Compound & Symmetry & Method & Electron effective mass [m0] \\
\hline
Ba3NiNb2O9 & P-3m1 & r2SCAN+U & 1.40 \\
Rb$_2$Bi(ClO$_4$)$_5$ & P$\bar{1}$ & r2SCAN meta-GGA & 40.00 \\
NaMgIrH6 & P-43m & r2SCAN meta-GGA & 0.53 \\
BaAs2S4 & Cc & r2SCAN+rVV10 & 0.92 \\
TlMnVS3 & Cmcm & r2SCAN meta-GGA & 1.30 \\
C$_5$H$_5$NO$_3$S & P2$_1$/c & r2SCAN+rVV10 & 2.30 \\
CsFe$_2$PuCl$_8$ & C2 & r2SCAN+U+rVV10 & 33.00 \\
C$_{30}$H$_{30}$N$_4$O$_8$ & P$\bar{1}$ & r2SCAN+rVV10 & 4.20 \\